First-principles data

Formula & Symmetry & Case & Functional & Remark & Result & experiment \\
\hline
Ni$_{4}$As$_{3}$Se$_{5}$ & R3 & - & DFT (PBEsol) & - & unit-cell parameter a 8.192 angstrom; unit-cell parameter c 10.06 angstrom & - \\
NbMoS$_{4}$ & Cm & two-dimensional (2D) nanosheet, 1L & PBE+D3(BJ) & - & ΔH$_{f}$ -1.0 eV/atom & - \\
ScCu$_{2}$InO$_{4}$ & P-3m1 & scandium-site zirconium (Zr$_{Sc}$), 1/4 substitution & PET-OMAD-S (machine-learned potential) & - & ΔE$_{sub}$ 0.6 eV & - \\
Al2PAs & R3m & (11-20) surface, 11.8 Å film & hybrid DFT (HSE06) & - & calculated smallest valence-to-conduction band gap at the same k-point 2.194 eV & - \\
AlGa$_{7}$P$_{7}$Sb & Cm & - & DFT (PBE) & - & ΔH$_{f}$ -0.4 eV/atom & - \\
tetragonal LaC$_{2}$ (110) & - & 5.6 Å thick & DFT (LDA) & doubtful: it includes the strain energy of another functional's geometry & surface energy γ 0.8 J/m² & - \\
HfPtSi & Pnma & neutral platinum antisite on the silicon site (Pt$_{Si}$), supercell size: 24 atoms, reference: pure elements & PET-OMat-S (machine-learned potential) & - & formation enthalpy 0.8 eV & - \\
Tl$_{3}$NbS$_{2}$Se$_{2}$ & Fmm2 & selenium-site phosphorus (P$_{Se}$), ε$_{biaxial}$ = -2.4%, strain plane (001) in the ordered-cell basis, P doping level 12.5% & DFT (r2SCAN) & - & calculated largest spacing between adjacent energy levels near the Fermi level 1.338 eV; calculated energy gap between occupied and unoccupied states 0.000 eV & - \\
BiSb$_{3}$Se$_{2}$Te$_{4}$ & Cm & two-dimensional (2D) nanosheet, 1L & hybrid DFT (HSE06) & - & ionization energy 5.3 eV & - \\
CrWMo$_{2}$O$_{12}$ & P4 & - & B3LYP & doubtful: it includes the strain energy of another functional's geometry & excess enthalpy over a mechanical mixture of P4cc WMoO$_{6}$ and P4cc CrMoO$_{6}$ 25.23 meV per atom & - \\
Cu3Sn & P63/mmc & Zn substituting for Sn, 1 in 6 & DFT (r2SCAN) & - & unit-cell parameter a 5.447 angstrom; unit-cell parameter c 4.276 angstrom; average of the 12 shortest interatomic distances from the doping site 2.637 angstrom; relative change in mean atomic volume -2.431 % & - \\
HfSTe & - & two-dimensional (2D) nanosheet & RPBE & doubtful & average DOS within approximately ±0.4 eV of the Fermi level 0.183 states/eV per atom & - \\
CrTaO$_{4}$ & I4$_{1}$md & - & DFT (PBEsol) & - & ΔH$_{f}$ -2.5 eV/atom & - \\
Fe2CoNiB2 & Fmm2 & - & MACE-MPA-0 (machine-learned potential) & - & softest optical mode frequency at q = 0 (negative if unstable) 104.7 1/cm & - \\
AlB2-type MnB2 & P6/mmm & Ni substituting for Mn, 1 in 8 & DFT (PBE) & - & unit-cell parameter a 3.001 angstrom; unit-cell parameter c 2.949 angstrom; average of the 12 shortest interatomic distances from the doping site 2.273 angstrom; relative change in mean atomic volume 0.004 % & - \\
monoclinic HfO2 & P21/c & (010) surface, 10.3 Å film & SCAN & - & ionization energy 3.8 eV & - \\
BaFe$_{2}$P$_{2}$O$_{8}$ (100) & P-1 & 4.0 Å thick & DFT (PBE) & - & surface energy γ 0.4 J/m² & - \\
hexagonal GaP (11-20) & - & 7.8 Å thick & DFT (PBE) & - & ionization energy 5.6 eV & GaP (F-43m): ionisation energy = 6.01 eV \\
auricupride (Cu$_{3}$Au) & - & (111)-oriented surface, 4.3 Å thick & optB86b-vdW & doubtful: it includes the strain energy of another functional's geometry & surface energy γ 1.4 J/m² & - \\
Bi$_{2}$Sb$_{6}$SeS$_{11}$ & Pm & - & DFT (LDA) & doubtful: the gap is so narrow that the bands may be inverted & directionally averaged hole effective mass (harmonic mean) 0.349 mₑ & - \\
TiAs (11-20) & P6$_{3}$/mmc & 3.6 Å thick & DFT (PBEsol) & - & E$_{vac}$ − E$_{F}$ 4.9 eV & - \\
gamma-CuTi-type ZrAg & - & silver-site palladium (Pd$_{Ag}$), 1/16 substitution & DFT (r2SCAN) & - & average DOS within approximately ±0.4 eV of the Fermi level 0.520 states/eV per atom & - \\
monoclinic Ga$_{2}$O$_{3}$ (100) & - & 11.9 Å thick & DFT (PBE) & doubtful: it includes the strain energy of another functional's geometry & surface energy γ 0.4 J/m² & - \\
MoGe2 & - & (001) film, about 12 Å thick, with As for the outermost Ge & DFT (PBEsol) & - & calculated band gap 0.0 eV & - \\